Calculations on monoclinic LiSnCO7P (space group P21/m, #11) with HSE06 yield a calculated minimum vertical gap between the valence and conduction bands of 5.50 eV, a calculated band gap including spin-orbit coupling of 5.41 eV and a calculated spin-orbit-corrected direct band-gap energy of 5.50 eV.
With r2SCAN, we obtain for monoclinic Pt4Ni3Ti2 (space group C2/m, #12) an electron occupation of the 3d subshell per titanium atom of 2.8, a centre of gravity of the occupied Ti 3d states with respect to the Fermi energy of -2.70 eV, an electron occupation of the 3d subshell per nickel atom of 8.8, a centre of gravity of the occupied Ni 3d states with respect to the Fermi energy of -1.74 eV, an electron occupation of the 5d subshell per platinum atom of 8.9 and a centre of gravity of the occupied Pt 5d states with respect to the Fermi energy of -3.98 eV.
With r2SCAN, we obtain for tetragonal CoCrSrP2 (space group I-4m2, #119) a magnetic moment per atom of 0.00 Bohr magnetons per atom.
Calculations on monoclinic BaLi3Sb2 (space group C2/m, #12) with r²SCAN+rVV10 yield a Li–Sb nearest-neighbor distance of 2.74 angstrom and a Ba–Sb nearest-neighbor distance of 3.58 angstrom.
With r2SCAN, we obtain for Sr3Pd6Sb5 (space group Pmmn) an unscreened plasma frequency of 2.95 eV, a root-mean-square Fermi velocity of 4.46 ×10⁵ m/s, a ρ_0λ product of 26.9 ×10⁻¹⁶ Ω m², a ħω_p,min of 1.67 eV, a maximum Drude plasma frequency of 4.33 eV and a product of bulk resistivity and mean free path (ρ_0λ) along the optimal axis of 13.2 ×10⁻¹⁶ Ω m².
With r2SCAN, we obtain for orthorhombic Ga2In3Y2 (space group Cmmm, #65) an absorptive part of the interband relative permittivity at 3 eV of 13 and an absorptive part of the interband relative permittivity at 5 eV of 6.5.
With HSE06, we obtain for Rb2CuAuH6 (space group I4/mmm) a calculated minimum vertical gap between the valence and conduction bands of 2.58 eV, a calculated band gap including spin-orbit coupling of 2.59 eV and a calculated spin-orbit-corrected direct band-gap energy of 2.62 eV.
Calculations on monoclinic W3FeLi4O12 (space group P2, #3) with r²SCAN+U yield a Fe atomic magnetic moment μ(Fe) of 3.43 μB.
With r²SCAN+rVV10, we obtain for orthorhombic BiSeBr (bismuth selenide bromide) (space group Pnma, #62) a centre of gravity of the occupied Br 4p states with respect to the top of the valence band of -1.87 eV.
With r²SCAN+rVV10, we obtain for monoclinic NpTm2Rb2S6 (space group C2/m, #12) a net non-4f magnetic moment of 0.00 μB per formula unit.
Calculations on monoclinic Ir7Ru5 (space group Cm, #8) with r2SCAN yield an electron occupation of the 4d subshell per ruthenium atom of 7.1, a centre of gravity of the occupied Ru 4d states with respect to the Fermi energy of -3.29 eV, an electron occupation of the 5d subshell per iridium atom of 7.8 and a centre of gravity of the occupied Ir 5d states with respect to the Fermi energy of -3.88 eV.
Calculations on SrZn2 (space group P63/mmc) with r2SCAN (remark: metallic, and in good metals electrons carry most of the heat) yield a bulk modulus divided by modulus of rigidity of 1.79, a speed of sound (longitudinal) of 3.63 km s⁻¹, a shear sound velocity of 2.05 km s⁻¹, a v_m of 2.28 km s⁻¹, a Debye temperature T_D of 242 K and a κ_ph,min of 0.54 W/m·K.
With r2SCAN, we obtain for monoclinic SnZnCu2Se3S (space group Cm, #8) an average atomic basin volume of copper from Bader analysis of 14.9 Å³, an average atomic basin volume of zinc from Bader analysis of 14.5 Å³, an average atomic basin volume of tin from Bader analysis of 21.0 Å³, an average atomic basin volume of selenium from Bader analysis of 29.0 Å³ and an average atomic basin volume of sulfur from Bader analysis of 25.3 Å³.
Calculations on monoclinic AlAu2NiO6 (space group C2/c, #15) with r²SCAN+U yield a formation energy of -1.08 eV per atom.
Calculations on orthorhombic Ni3Sr2 (space group Cmce, #64) with r2SCAN yield an average atomic basin volume of strontium from Bader analysis of 19.4 Å³ and an average atomic basin volume of nickel from Bader analysis of 20.5 Å³.
Calculations on orthorhombic Al4NiZr (space group Cmcm, #63) with r2SCAN yield an atomic volume of 15.8 Å^3/atom.